First-principles data

## Bi14MoO24 [P1], substitutional Sn impurity at the Bi site (Sn(Bi))
the study of a defect in HSE06 (with r²SCAN's lattice and size correction) results
HSE06 donor charge transition level below the conduction band minimum: 1.14 eV
HSE06 defect acceptor level above the VBM: 2.77 eV
min(ET − EV, EC − ET) for the deepest defect level in HSE06: 1.14 eV

## ordered Hf0.5Zr0.5O2 [P-1], substitutional H impurity at the O site (H(O))
the study of a defect in HSE06 (with r²SCAN's lattice and size correction) results
HSE06 donor charge transition level below the conduction band minimum: 0.35 eV
HSE06 defect acceptor level above the VBM: 5.19 eV
min(ET − EV, EC − ET) for the deepest defect level in HSE06: 0.35 eV

## Sc6WO12 [R-3], Cl on O's site
the study of a defect in HSE06 (with r²SCAN's lattice and size correction) results
HSE06 donor charge transition level below the conduction band minimum: 0.98 eV
min(ET − EV, EC − ET) for the deepest defect level in HSE06: 0.98 eV

## GaNb(PO4)2(SO4) [Cc], substitutional Hf impurity at the Ga site (Hf(Ga))
the study of a defect in HSE06 (with r²SCAN's lattice and size correction) results
HSE06 donor charge transition level below the conduction band minimum: 0.94 eV
min(ET − EV, EC − ET) for the deepest defect level in HSE06: 0.94 eV

## pyrochlore scandium pyrogermanate, substitutional W impurity at the Sc site (W(Sc))
the study of a defect in HSE06 (with r²SCAN's lattice and size correction) results
HSE06 donor charge transition level below the conduction band minimum: 1.25 eV
HSE06 defect acceptor level above the VBM: 4.76 eV
min(ET − EV, EC − ET) for the deepest defect level in HSE06: 2.12 eV

## wollastonite (calcium metasilicate) [P-1], substitutional Sb impurity at the Si site (Sb(Si))
the study of a defect in HSE06 (with r²SCAN's lattice and size correction) results
HSE06 donor charge transition level below the conduction band minimum: 3.59 eV
HSE06 defect acceptor level above the VBM: 3.31 eV
min(ET − EV, EC − ET) for the deepest defect level in HSE06: 3.31 eV

## 2H-molybdenum disulfide, Mo self-interstitial (Mo(i))
the study of a defect in HSE06 (with r²SCAN+rVV10's lattice and size correction) results
HSE06 donor charge transition level below the conduction band minimum: 0.30 eV
HSE06 defect acceptor level above the VBM: 1.16 eV
min(ET − EV, EC − ET) for the deepest defect level in HSE06: 0.55 eV

## Mg3N2 [Ia-3], Ir on Mg's site
the study of a defect in HSE06 (with r²SCAN's lattice and size correction) results
HSE06 donor charge transition level below the conduction band minimum: 1.17 eV
HSE06 defect acceptor level above the VBM: 2.33 eV
min(ET − EV, EC − ET) for the deepest defect level in HSE06: 1.17 eV

## Ca6SnO8 [Fm-3m], substitutional Sb impurity at the Ca site (Sb(Ca))
a hydrogen-like model (on r²SCAN's band mass) results
remark: a hydrogen-like estimate
HSE06 donor charge transition level below the conduction band minimum: 0.05 eV

## MgZn2Te3 [Cc], substitutional Rh impurity at the Mg site (Rh(Mg))
the study of a defect in HSE06 (with r²SCAN+rVV10's lattice and size correction) results
HSE06 donor charge transition level below the conduction band minimum: 2.55 eV
HSE06 defect acceptor level above the VBM: 1.41 eV
min(ET − EV, EC − ET) for the deepest defect level in HSE06: 1.18 eV

## Mg3CdS4 [P-43m], Mn on Mg's site
the study of a defect in HSE06 (with r²SCAN's lattice and size correction) results
HSE06 donor charge transition level below the conduction band minimum: 3.57 eV
min(ET − EV, EC − ET) for the deepest defect level in HSE06: 0.21 eV

## beta-silicon triboride, substitutional Fe impurity at the Si site (Fe(Si))
the study of a defect in HSE06 (with r²SCAN's lattice and size correction) results
HSE06 donor charge transition level below the conduction band minimum: 1.80 eV
min(ET − EV, EC − ET) for the deepest defect level in HSE06: 0.97 eV

## In4Sb3As [P-43m], interstitial As
a hydrogen-like model (on r²SCAN+rVV10's band mass) results
remark: a hydrogen-like estimate
HSE06 donor charge transition level below the conduction band minimum: 0.00 eV

## BeZnSi2As4 [I-4], substitutional Ga impurity at the Be site (Ga(Be))
a hydrogen-like model (on r²SCAN's band mass) results
remark: a hydrogen-like estimate
HSE06 donor charge transition level below the conduction band minimum: 0.04 eV
min(ET − EV, EC − ET) for the deepest defect level in HSE06: 0.04 eV

## ordered Hf0.25Zr0.75O2 [P1], substitutional vanadium impurity at the Hf site
the study of a defect in HSE06 (on r²SCAN's structures) results
HSE06 donor charge transition level below the conduction band minimum: 3.82 eV
HSE06 defect acceptor level above the VBM: 2.45 eV
min(ET − EV, EC − ET) for the deepest defect level in HSE06: 2.45 eV

## Bi2O2(SO4) [C2/c], substitutional Fe impurity at the Bi site (Fe(Bi))
the study of a defect in HSE06 (with r²SCAN's lattice and size correction) results
HSE06 donor charge transition level below the conduction band minimum: 3.72 eV
HSE06 defect acceptor level above the VBM: 1.79 eV
min(ET − EV, EC − ET) for the deepest defect level in HSE06: 1.79 eV